{"compound": "Cl/Si(100)-(2×1) with Cl-Si-Si-Cl dimers", "system": "etch step Cl2(g) → Cl (on the site's neighbour Si) + Cl (on the site's own Si), with the surface's Si-Si parted (the first reaction of Cl2 near the Si-O back bond of (*O)(*Si)(*SiCl)SiCl; O inserted in one of its back bonds), supercell cross-section 1.18 nm²", "method": "rev-vdW-DF2//r2SCAN+rVV10", "remark": "not checked against measurements", "initial-state adsorption energy Ead (negative for binding) [eV]": -0.21, "reaction energy from separated reactants to product [eV]": -2.20}
{"compound": "bare β-Si3N4(0001)", "system": "reaction Si2Cl6 → SiCl3* + SiCl3* (dissociative adsorption; SiCl3 = trichlorosilyl), slab area 1.50 nm² per cell", "method": "r2SCAN+rVV10", "remark": "not checked against measurements", "reactant Ead (negative for exothermic adsorption) [eV]": -3.63, "reaction energy (from the separated reactants to the product, at the best site found) [eV]": -3.54}
{"compound": "OH-covered a-SiO2 with 4.1 OH nm⁻²", "system": "reaction O-SiHCl2* + H2O → O-SiHCl(OH)* + HCl (co-reactant's ligand exchange; following O-H* + SiHCl3 → O-SiHCl2* + HCl; the grafted Si is bonded to one O of the surface), periodic surface cell, 1.45 nm²", "method": "ωB97M-V//r2SCAN+rVV10", "remark": "not checked against measurements; one patch of a glass that a learned potential made", "pre-reaction adsorption energy, negative when bound [eV]": -0.52, "reaction energy after desorption of the gaseous product, relative to the separated reactants [eV]": -0.22, "E(separated products, best site found) − E(separated reactants) [eV]": -0.27, "energy of reaction from isolated reactants to adsorbed products, before any product desorbs [eV]": -0.56, "energy needed to release the adsorbed product into the gas phase [eV]": 0.35}
{"compound": "Ge(001)-(2×1) with all other surface sites capped by Cl", "system": "reaction BH3(g) → BH2* + H* (dissociative adsorption) at the two atoms of one dimer (bare Ge and bare Ge), periodic surface cell, 2.56 nm²", "method": "rev-vdW-DF2//r2SCAN+rVV10", "remark": "not checked against measurements", "pre-reaction adsorption energy, negative when bound [eV]": -1.13}
{"compound": "H-terminated Si(001)-(2×1) with a subsurface Ge neighbour (one atom, just below the reaction site)", "system": "reaction GeH4(g) + H* → GeH3* + H2(g) (exchange with a surface group; the molecule's Ge atom gives one of its own H atoms to the leaving group, and takes the surface's) at a surface Si atom, periodic surface cell, 2.36 nm²", "method": "r2SCAN+rVV10", "remark": "not checked against measurements", "pre-reaction adsorption energy, negative when bound [eV]": -0.19, "reaction energy after desorption of the gaseous product, relative to the separated reactants [eV]": -0.30, "energy of reaction from isolated reactants to adsorbed products, before any product desorbs [eV]": -0.33, "energy needed to release the adsorbed product into the gas phase [eV]": 0.03}
{"compound": "Si0.75Ge0.25(001) 2×1, H-covered, strained to Si, −1.0%", "system": "reaction GeH4(g) + H* → GeH3* + H2(g) (exchange with a surface group; the molecule's Ge atom gives one of its own H atoms to the leaving group, and takes the surface's) at a surface Si atom, periodic surface cell, 2.36 nm²", "method": "r2SCAN+rVV10", "remark": "not checked against measurements; one random arrangement of the alloy", "pre-reaction adsorption energy, negative when bound [eV]": -0.19}
{"compound": "otherwise H-terminated 4H-SiC(000-1)", "system": "reaction H(g) + CH3* → CH2* + H2(g) (abstraction by a radical) at a surface C atom, adjacent C-H group, surface supercell of 0.98 nm²", "method": "ωB97M-V//r2SCAN+rVV10", "remark": "not checked against measurements", "pre-reaction adsorption energy, negative when bound [eV]": 0.04, "reaction energy after desorption of the gaseous product, relative to the separated reactants [eV]": -0.25, "energy of reaction from isolated reactants to adsorbed products, before any product desorbs [eV]": -0.31, "energy needed to release the adsorbed product into the gas phase [eV]": 0.06}
{"compound": "amorphous HfO2 with 6.7 F/nm²", "system": "ligand transfer F* + SiHCl(CH3)2 → Cl* + SiHF(CH3)2, which hands Cl to a top Hf atom (originally bonded to 5 F and 1 O), 1.19 nm^2 surface supercell", "method": "ωB97M-V//r2SCAN+rVV10", "remark": "not checked against measurements; one patch of a glass that a learned potential made; the surface is metastable, as it has a lower form", "binding energy of the reactant on the surface before reaction (negative if bound) [eV]": -1.08, "ΔEr from isolated reactants to desorbed products [eV]": -0.16, "energy of reaction from the isolated reactants to the adsorbed products, without desorption [eV]": -0.83, "energy of the desorbed gaseous product relative to its adsorbed state [eV]": 0.67}